First-principles data

compound & space group & system & method & result \\
\hline
hcp iridium & - & (0001) plane strained biaxially by +1% & r²SCAN & lowest optical phonon at the zone centre (negative if imaginary) 122.7 cm⁻¹ \\
germanium nitride & I-43d & - & GGA-PBEsol & lowest optical phonon at the zone centre (negative if imaginary) 143.5 cm⁻¹; mean electronic relative permittivity 5.821 \\
C15 Laves phase BaPd$_2$ & - & - & PET-OMat-S (machine-learned potential) & lowest optical phonon at the zone centre (negative if imaginary) 81.44 cm⁻¹ \\
CaLaNi$_2$O$_6$ & Fm-3m & - & MACE-MPA-0 (machine-learned potential) & lowest optical phonon at the zone centre (negative if imaginary) -189.6 cm⁻¹ \\
TiMoAl$_4$ & Amm2 & - & PET-OMAD-S (machine-learned potential) & lowest optical phonon at the zone centre (negative if imaginary) 160.1 cm⁻¹ \\
SnSiO4 & Cmmm & +1.6% biaxial strain in the (001) plane & DFT-LDA & lowest optical phonon at the zone centre (negative if imaginary) 109.3 cm⁻¹ \\
TaWCN & R3m & - & SevenNet-0 (machine-learned potential) & lowest optical phonon at the zone centre (negative if imaginary) 78.09 cm⁻¹ \\
HfSnS4 & P-3m1 & - & PBE+D3(BJ) & lowest optical phonon at the zone centre (negative if imaginary) 24.20 cm⁻¹; mean electronic relative permittivity 8.254; long-wavelength refractive index (mean over directions) 2.873 \\